Computed values

According to PBE+D4, neutral v_{Cl} in demicheleite-(Cl) (bismuth sulfide chloride) (Pnma) (24-atom supercell, elemental reference states) (remark: doubtful: it includes the strain energy of another functional's geometry) has a formation energy of 2.9 eV.
At the r²SCAN level, the cubic MnNiAs(1 1 0) surface (F-43m) (6.0 Å thin film) shows an electronic density of states near the Fermi level (within about 0.2 eV) of 0.398 states/eV per atom, a spin polarization around the Fermi energy of 45.11 % and a maximum site-projected spin moment of 4.090 μB.
At the MS2 level, LaIn2ScO6 (R3) shows a calculated Eg of 2.9 eV.
At the PBE level, orthorhombic CsRb3K2Br6 (Cmmm) shows a ρ of 3.568 g/cm3, an avg. NN distance rNN of 3.552 Å, a unit-cell edge length a of 5.919 Å, a b lattice parameter of 17.78 Å, a c lattice constant of 8.375 Å and a mean separation ⟨d⟩ between cesium and its 8 closest neighbors of 3.660 Å.
According to r²SCAN, orthorhombic PtNiSi2 (Pmn21) has an electronic density of states near the Fermi level (within about 0.2 eV) of 0.271 states/eV per atom.
At the LDA level, the trigonal Mg3SSe2(11-20) surface (P3m1) (4.1 Å thin film) shows an EA of 3.6 eV.
According to PBEsol, the (10-10) surface of InGaS3 (R32) (7.4 Å film) has an avg. NN distance rNN of 2.352 Å, a z_max − z_min of the slab's atomic positions of 7.396 Å and a shortest interatomic contact of 2.244 Å.
According to LDA, monoclinic Ga3Al2BAsSb5 (Cm) has a ΔEf of 0.0 eV atom⁻¹.
At the PBE0@PBE level, a sheet of Bi3SbTe6 (Cm) (1 layer) shows an EA of 3.9 eV.
At the r²SCAN level, neutral v_{Hf} in orthorhombic HfTa2ZrSi4 (Pmm2) (32-atom supercell, elemental reference states) shows a formation energy of 2.5 eV.
At the r²SCAN level, a (1 1 0) slab of tetrataenite (NiFe) (3.5 Å thin film) shows a net spin moment of 2.0 Bohr magnetons per atom.
According to PBEsol, tetragonal InGaN2 (P-4m2) has a cell volume per atom of 13 Å³ per atom.
According to PBE, the C14 SrMg2(10-10) surface (P63/mmc) (5.6 Å thin film) has an electronic density of states near the Fermi level (within about 0.2 eV) of 0.887 states/eV per atom.
According to PBEsol, monoclinic ZrSn2GeO8 (Pm) has an electron band mass of 0.27 m_e.
At the r²SCAN level, neutral v_{Ta} in rhombohedral TiTaCN (R3m) (calculated in a cell of 28 atoms) shows an electronic density of states near the Fermi level (within about 0.4 eV) of 0.261 states/eV per atom.
According to LAK, C15 YIr2 (Fd-3m) (remark: doubtful: the average over energy may be far from the value at the Fermi level itself, and can even change the other way) has an electronic density of states near the Fermi level (within about 0.4 eV) of 0.679 states/eV per atom.